Computed values

| compound | space group | system | functional | remark | DOS near EF (about ±0.2 eV) [states/eV per atom] | average vF [10⁵ m/s] |
|---|---|---|---|---|---|---|
| ZrSi | #194 | +1.6% biaxial strain in the (0001) plane | DFT-LDA | doubtful: the k-mesh, or the interpolation on it, may be too coarse | 0.337 | 4.159 |